Ca₄AuSb₃ (Pnma); r2SCAN meta-GGA; net magnetization: 0.00 μB/atom